RbHf₂Zr₂TiN₆ in P3̄m1 | DFT-r2SCAN | volumetric mass density 8.19 g cm⁻³ | energy relative to the most stable decomposition products 44 meV per atom | cohesive energy per atom 6.56 eV per atom | Fermi-level density of states 0.21 per eV per atom
Y₅IrTe₄ in C2/m | DFT-r2SCAN (remark: the magnetic order is undecided) | highest magnetic moment on any atom 0.09 Bohr magnetons | magnetisation μ0M 0.05 T | Fermi-level spin polarization magnitude 15 %
Ni₃Be₂ in I4/mmm | DFT-r2SCAN | ΔEf -0.36 eV per atom
LaW₄B₄ in P4₂/n | DFT-r2SCAN | volume per atom 13.9 Å^3/atom
corundum-type Ti₂O₃ in R3̄c | DFT-r2SCAN | ΔEf -3.16 eV per atom [experimental value: formation enthalpy = -1570 kJ/mol (298 K)]
Tl₂Ge₅S₆ in P2₁ | vdW-DF3-opt2 | volumetric mass density 5.42 g cm⁻³ | energy relative to the most stable decomposition products 49 meV per atom
KSrCaNF₂ in P3m1, (0001) slab | DFT-r2SCAN (remark: may be polar) | specific surface energy 0.61 J m-2
CsSi₃P₂ in Amm2 | r2SCAN+rVV10 | net spin moment 0.00 Bohr magnetons per atom
NaSn₂F₅ in P4₂/nbc | DFT-r2SCAN | self-trapped hole (STH) level above Ev 2.61 eV | STH binding energy 1.01 eV | hole hopping activation energy Ea 0.38 eV
Cs₁₆Ag₇In₈BrCl₄₈ in I4/mmm | HSEsol | net spin moment 0.00 Bohr magnetons per atom
SrTa₄Ru₅ in P4/mmm | DFT-r2SCAN | volume per atom 17.3 Å^3/atom
Gd12Al16Hf3O48 in R-3 | DFT-r2SCAN (remark: the magnetic order is undecided) | net spin moment 0.00 Bohr magnetons per atom
Mg₇Hg₆ReTe₁₄ in R3 | r2SCAN+rVV10 | volumetric mass density 5.87 g cm⁻³ | energy relative to the most stable decomposition products 141 meV per atom | cohesive energy per atom 2.60 eV per atom
MnTi₂O₆ in Pbcn, neutral oxygen-site vacancy | DFT-r2SCAN | net magnetic moment of the vacancy supercell relative to the pristine supercell 2 Bohr magnetons
TiCuZn₇Al₇P₈S₈ in R3m | r2SCANh | computed energy band gap 1.42 eV
Nb₂O₅ in I4/m | DFT-r2SCAN | volumetric mass density 3.83 g cm⁻³ | energy relative to the most stable decomposition products 97 meV per atom | cohesive energy per atom 6.66 eV per atom [experimental value: Nb2O5 (phase not stated): density = 4.47 g/cm³, cohesive energy = 6.79 eV per atom]
NaCaIr2O6 in Pmmn | DFT-r2SCAN (remark: the magnetic order is undecided) | highest magnetic moment on any atom 0.49 Bohr magnetons | magnetisation μ0M 0.25 T | Fermi-level spin polarization magnitude 28 % | magnetic energy difference ΔE = E_other − EFM (lowest-energy other order) 0.0 meV per magnetic atom
Hg₇Zn₈MnSe₈S₈ in R3m | r2SCAN+rVV10 | volume per atom 23.7 Å^3/atom
MgNi₇Si₄O₁₆ in R3̄m | r2SCAN+U | volume per atom 9.3 Å^3/atom
LiZnScO₃ in Pnma | DFT-HSE06 | computed energy band gap 4.87 eV
CdAl₂O₄ in Pnma | DFT-r2SCAN | bulk elastic modulus 219 GPa
HfSn₂O₆ in Pmn2₁ | the study of doping limits (r2SCAN, against HSE06's band edges) | p-type Fermi-level pinning energy above the valence-band maximum 0.77 eV | n-type doping limit (E_CBM − EF) -1.26 eV
B4AsP3 in P3m1 | r2SCAN+rVV10 | volumetric mass density 3.62 g cm⁻³ | energy relative to the most stable decomposition products 34 meV per atom | cohesive energy per atom 5.23 eV per atom
Sc₂Ti₃C₄ in C2/m | DFT-r2SCAN | volume per atom 12.3 Å^3/atom
NaNb₉C₆S₆ in P3̄1m, (0001) slab | the study of adsorption in HSE06+D4 (starting from r2SCAN's structures) | energy of adsorption of oxygen from D4-corrected HSE06 1.50 eV
GeSi₅ in Pbam | r2SCAN+rVV10 | ΔEf 0.04 eV per atom
Cs₂Hg₂I₄Br₂·H₂O in Pc, (010) slab | r2SCAN+rVV10 | ionization energy 6.59 eV
KTaO₃ in Pm3̄m | DFT-r2SCAN (remark: with most of the surface rearranged) | average surface energy γ_avg of the Wulff particle 1.06 J m-2 | surface area fraction of the dominant form on the equilibrium crystal shape 71 % | equilibrium crystal shape (ECS) flatness 1 | elongation of the equilibrium crystal habit 1 | Wadell sphericity of the Wulff polyhedron 0.96 | nanoparticle formation energy (size 5 nm) -2.823 eV per atom
Ga₄Ti₇O₁₆ in R3̄m | DFT-r2SCAN (remark: the magnetic order is undecided) | net spin moment 0.04 Bohr magnetons per atom
YSc2Co12Ga3 in P6/mmm | DFT-r2SCAN | volume per atom 13.7 Å^3/atom
MgRhSn₂ in P2₁/c | DFT-r2SCAN | net spin moment 0.00 Bohr magnetons per atom
Pb₂ZrO₆ in P4₂/mnm | DFT-r2SCAN | net spin moment 0.00 Bohr magnetons per atom